Calculated properties

* uptake of dissolved C2H7NO by the aqueous [Ag(C2H7NO)(H2O)]⁺ cation to form [Ag(C2H7NO)2]⁺ with loss of one H2O, ligand, in any protonation state: ethanolamine: r2SCAN-D4/SMD//B3LYP-D4 with no outer waters (remark: the same calculation in ωB97M-V/SMD missed its lab check; the method's mean absolute error on like measurements is 10.1 log units) log10 of the binding constant at 25 °C 7.1
* a Si vacancy near the interface of SiO2 on Si0.75Ge0.25(110) strained to Si, 2.9 Å into the Si0.75Ge0.25 from interface 1, at a site bonded to 2 Ge + 2 Si: DFT-r2SCAN (remark: one site in one model; shallow levels aren't counted; includes a wider rearrangement of the stack; its rebonding leaves an atom further out short of a bond) stable charge with the Fermi level at the VBM of Si0.75Ge0.25 0.00 e, stable charge with the Fermi level at the CBM of Si0.75Ge0.25 -2 e
* Ag_6 on unpassivated Si(100) p(2×2) (buckled-dimer reconstruction), lowest form found, unreacted with the surface: DFT-PBEsol (remark: the same calculation in r2SCAN+rVV10 missed its lab check; may include a change of the surface itself) binding energy per atom against isolated adatoms (positive if bound) 0.25 eV, energy to detach one atom as an isolated adatom 0.37 eV
* added helium atom in amorphous WSi2, in one cell, at the highest saddle of the easiest endless path, with nearby atoms Si 1.68, Si 2.10, W 2.92 Å away, without zero-point energy: DFT-r2SCAN (remark: not checked against measurements; for H in metallic glasses such barriers are mostly above the measured ones; a learned potential made the glass) activation energy of permeation (per atom, from He gas) 3.85 eV, activation energy of diffusion 2.57 eV
* Ge(110) with a monolayer of H (one on each outermost Ge atom), etch step (*Ge)(*GeH)GeF2 + HF(g) + HF(g) → (*GeH)GeF3 + *GeH + HF(g) (HF breaking the Ge-Ge back bond, with a second HF as the proton's relay; once the site has reacted with 1 HF), 1.36 nm² cell: r2SCAN+rVV10 (remark: this method missed its lab check on barriers; a higher saddle may lie on the way; the relay never takes the proton) activation barrier (from the adsorbed state) 1.67 eV, transition-state energy (relative to the separated reactants) 0.72 eV, reverse barrier (from an intermediate) 1.68 eV
* tetragonal SrTiO3 (space group I4/mcm), Tc substituting for Ti, charge +1, spin 1, about C1 symmetry, nucleus: O with 1 Tc at 1.94 Å, 1 Ti at 2.02 Å and 2 Sr at 2.69 to 2.74 Å, 1.94 Å from the atom with the most spin: DD-PBE0 on HSE06 geometries (remark: some of the distortion may be the host's own) isotropic ¹⁷O hyperfine coupling a -0.46 MHz, axial ¹⁷O hyperfine coupling b (A∥ = a + 2b) -5.64 MHz, quadrupole coupling eQVzz/h of ¹⁷O -2.27 MHz, net spin on the atom (in its Voronoi cell) 0.058 electrons
* amorphous Ga-Zn-O with Ga:Zn = 1:2, O atom (bonded to 1 Ga and 3 Zn; 3.09 Å from the defect) at an O vacancy holding two H (charge +2; as one H on metal and a hydroxyl; the missing O was bonded to 4 Zn; nearest metals Zn at 1.8 Å, Zn at 1.9 Å, Zn at 2.1 Å, Zn at 2.4 Å and Zn at 3.4 Å): DFT-r2SCAN (remark: not checked against measurements; a learned potential made the glass; without the cell's charged background, about 0.2 eV higher per unit of positive charge; with the core hole its sign may differ) initial-state O 1s binding-energy shift (relative to its element's mean in the defect-free film) 0.38 eV, initial-state O 1s binding-energy shift (relative to the same atom without the defect) -0.04 eV
* C-type Y2O3, complex of Ge substituting for Y and Al substituting for Y, charge 0, spin 1/2, on the Y site with 6 O at a mean 2.28 Å and the Y site with 6 O at a mean 2.28 Å, about C1 symmetry, nucleus: Y with 6 O at 2.25 to 2.37 Å, 3.79 Å from the atom with the most spin: PBEsol on HSE06 geometries (remark: this charge is never the stable one; the isotropic part lacks core polarization) isotropic ⁸⁹Y hyperfine coupling a -8.78 MHz, axial ⁸⁹Y hyperfine coupling b (A∥ = a + 2b) -0.88 MHz
* 6-atom Pd nanocluster on the (101) face of α-cristobalite SiO2 carrying 2.4 Me3SiO groups/nm² and 2.4 OH groups/nm², lowest form found, unreacted with the surface: DFT-PBEsol (remark: the same calculation in r2SCAN+rVV10 missed its lab check; may include a change of the surface itself; an atom lies within the surface; rests on an intact structure that is metastable against reacting with the surface) binding energy per atom against isolated adatoms (positive if bound) 0.57 eV, energy to split into adsorbed clusters of 4 and 2 atoms 1.63 eV, energy to split into adsorbed clusters of 3 and 3 atoms 2.34 eV
* W2C (space group P-31m), Au in an interstitial position: DFT-r2SCAN Bader charge of Au -0.47 e, magnetic moment of Au 0 μB, relaxation volume 17.1 Å³, shortest Au-C distance 2.29 Å, shortest Au-W distance 2.55 Å
* gaseous CrOCl, name: chlorooxochromium: binary-encounter-Bethe (BEB) theory on G0W0 levels//ωB97X-D3(BJ) (remark: not checked against measurements) total electron-impact ionization cross section at 70 eV 8.26 Å², total electron-impact ionization cross section at 100 eV 8.31 Å², total electron-impact ionization cross section at 200 eV 7.02 Å², total electron-impact ionization cross section at 500 eV 4.36 Å², total electron-impact ionization cross section at 1000 eV 2.71 Å²
* wet-etch step in which HCl in water breaks the Ga-N bond of the GaN cluster model GaCl2(H2O)-NHGa(OH)2(H2O), 3 further explicit waters, etchant at 1 mol/L, its parts already together, a path on which the metal first binds the new group: ωB97M-V/C-PCM//B3LYP-D4 (remark: this method missed its lab check; the metal has fewer neighbors than in many solids, so may react far more easily than its film; the metal may hold too few waters; ωB97M-V's barriers on metals are below measured ones; forms with a further bridge, which can be much lower, were left out) Gibbs energy barrier at 25 °C (largest rise from the reactants or any minimum reached first) 61.0 kJ/mol, log10 of the Eyring rate per bond in s⁻¹ (25 °C, 1 mol/L of preassociated etchant) 2.1